Computed values

- CoGe (space group P-62m): DFT-r2SCAN shear modulus μ 101 GPa, Young modulus 253 GPa
- Mg₂Ni₂Ta₂O₉ (magnesium nickel tantalum oxide) (space group P3̄c1): r2SCAN+U shear modulus μ 81 GPa, Young modulus 210 GPa
- Sn₆Cu₃Ir₈Zr₇Sc₃Li₄Sb₄ (space group Cm): DFT-r2SCAN shear modulus μ 69 GPa, Young modulus 177 GPa
- NbTe₄ (niobium tetratelluride) (space group P4/mcc): r2SCAN+rVV10 shear modulus μ 25 GPa, Young modulus 63 GPa
- CuAu₅As (copper gold arsenide) (space group P4/mmm): DFT-PBEsol shear modulus μ 26 GPa, Young modulus 73 GPa
- ordered Hf₀.₂Ti₀.₈Ni₃ (space group P6₃/mmc): DFT-r2SCAN shear modulus μ 100 GPa, Young modulus 259 GPa
- Ti₂ScMgCN₃ (space group P4/mmm): DFT-r2SCAN shear modulus μ 185 GPa, Young modulus 439 GPa
- KNaLa2V2O8 (space group P4/nmm): DFT-r2SCAN shear modulus μ 49 GPa, Young modulus 127 GPa
- Sc6Pd6CuAl16 (space group Immm): DFT-r2SCAN shear modulus μ 71 GPa, Young modulus 179 GPa
- Zr₃Si₂ (zirconium silicide) (space group P4/mbm): DFT-r2SCAN shear modulus μ 95 GPa, Young modulus 231 GPa
- cubic perovskite strontium germanate: DFT-r2SCAN shear modulus μ 136 GPa, Young modulus 331 GPa
- Ti₂Pt₂AlSb (titanium platinum aluminum antimonide) (space group P4̄m2): DFT-r2SCAN shear modulus μ 67 GPa, Young modulus 174 GPa
- RbHf₇Nb₂N₁₀ (rubidium hafnium niobium nitride) (space group R3̄m): DFT-r2SCAN shear modulus μ 125 GPa, Young modulus 316 GPa
- Ba₆OSe₂F₆ (space group P3̄1m): DFT-r2SCAN shear modulus μ 24 GPa, Young modulus 61 GPa
- MoOsB₂ (molybdenum osmium boride) (space group Pmc2₁): DFT-r2SCAN shear modulus μ 128 GPa, Young modulus 342 GPa
- MgNi₂Si₂ (magnesium nickel silicide) (space group I4/mmm): DFT-r2SCAN shear modulus μ 31 GPa, Young modulus 85 GPa
- Cr₃Nb₉S₁₆ (chromium niobium sulfide) (space group P2₁): DFT-r2SCAN shear modulus μ 61 GPa, Young modulus 151 GPa
- BaTa16Re6Sb4 (space group P4/mmm): r2SCAN+rVV10 shear modulus μ 63 GPa, Young modulus 166 GPa
- Hf₇N₇Te₃ (space group P6̄m2): DFT-PBEsol shear modulus μ 74 GPa, Young modulus 191 GPa
- CsNi₁₆Al₁₀Te₂ (cesium nickel aluminum telluride) (space group P4/mmm): DFT-r2SCAN shear modulus μ 44 GPa, Young modulus 115 GPa
- ZnAl₂S₄ (zinc thioaluminate) (space group P3̄m1): r2SCAN+D4 shear modulus μ 23 GPa, Young modulus 59 GPa
- WGa₂ intermetallic (space group Cmcm): DFT-r2SCAN shear modulus μ 112 GPa, Young modulus 277 GPa
- Cs₂Ba₂SrO₄ (cesium barium strontium oxide) (space group P3m1): r2SCAN+rVV10 shear modulus μ 14 GPa, Young modulus 38 GPa
- Rb₂Ir₃O₈ (rubidium iridium oxide) (space group R3̄m): DFT-r2SCAN shear modulus μ 32 GPa, Young modulus 83 GPa
- AlMgSbTe (space group Pca2₁): r2SCAN+rVV10 shear modulus μ 20 GPa, Young modulus 53 GPa
- La4IrCd6Sn6 (space group Im-3m): DFT-PBEsol shear modulus μ 44 GPa, Young modulus 111 GPa
- SrSnN₂ (strontium tin nitride) (space group R3̄m): r2SCAN+rVV10 shear modulus μ 83 GPa, Young modulus 209 GPa
- CeBC (space group Cmcm): DFT-r2SCAN shear modulus μ 90 GPa, Young modulus 221 GPa
- Cu2Hg2Be3SiTe8 (space group C2): DFT-r2SCAN shear modulus μ 25 GPa, Young modulus 65 GPa
- HfGe (hafnium germanide) (space group Pnma): DFT-r2SCAN shear modulus μ 70 GPa, Young modulus 179 GPa
- MoTeSe (space group C2/m): r2SCAN+rVV10 shear modulus μ 23 GPa, Young modulus 59 GPa
- SrCa3Y2Hf8Zn3Te6 (space group I4/mmm): DFT-PBEsol shear modulus μ 30 GPa, Young modulus 78 GPa